Simulation summary

crystal; symmetry; functional; cell volume per atom [Å³ per atom]
DyYFe4; F-43m; r2SCAN; 16